orthorhombic BeCdSe2 [Pmc2_1] was studied in GLLB-SC, where its directionally averaged hole effective mass (harmonic mean) equals 0.457 m_e.